Calculated properties

* 4H-zinc sulfide (P6₃mc), +1.6% (0001) biaxial strain, out-of-plane dimension fixed: HSE06@PBE theoretical band gap 3.3 eV [observed: unstrained ZnS (4H, P63mc): band gap = 3.85 eV]
* AgGeNi₂ (Fm-3m), lattice fixed to that of Ni₂ZnGe: RPBE theoretical band gap 0.0 eV
* GeBi2P2I2 (R-3m), on the lattice of GeBi2As2I2: r2SCAN+rVV10 theoretical band gap 0.2 eV
* hafnium germanate (P2/c): GGA-PBEsol theoretical band gap 3.6 eV
* CuAu-ordered AlGaN₂, under +4.5% shear between [110] and [001]: HSE06@PBE theoretical band gap 4.0 eV
* zinc selenide (P6₃mc): PBE+D3 theoretical band gap 1.2 eV [observed: ZnSe (F-43m): band gap = 2.58 eV (298 K)]
* InN₄Y₃ (Cmmm): r2SCAN meta-GGA theoretical band gap 1.3 eV
* anti-K2NiF4-type OSb₂Sr₄: HSE06@PBE theoretical band gap 1.7 eV